DFT results

compound  symmetry  observed  functional  remark  enthalpy of formation [eV atom⁻¹]
hexagonal titanium orthosilicate  P6₃mc, hexagonal  -  r²SCAN  -  -3.09
Rb2PdF3Cl  Amm2  -  r2SCAN+D3(BJ)-ATM  -  -2.22
trigonal C3 Nb1 Ta5  P3m1, trigonal  -  HSE06  doubtful: it includes the strain energy of another functional's geometry  -0.77
orthorhombic Br2 Cl2 Cs2 I2 Sn1  Fmmm, orthorhombic  -  LDA  -  -1.54
CsTaO3  Cmmm  -  HSE06  -  -2.49
hexagonal titanium ditelluride  P6₃mc, hexagonal  TiTe2 (P-3m1): formation enthalpy = -50.9 kcal/mol  r2SCAN+rVV10  -  -0.83
tetragonal As1 Fr1 Na2 Te4  I-42m, tetragonal  -  PBEsol  -  -0.45
Ga4Pb  I4/m  -  r2SCAN+rVV10  doubtful: it includes the strain energy of another functional's geometry  0.13
rhombohedral As2 Cs4 Zn1  R-3m, rhombohedral  -  r²SCAN  -  -0.60
trigonal C3 Si2 Ti1  P3m1, trigonal  -  r²SCAN  -  -0.27
trigonal C6 Si2 V1 W3  P3m1, trigonal  -  r²SCAN  -  0.25
NaGaSeTe  I212121  -  PBEsol  -  -0.67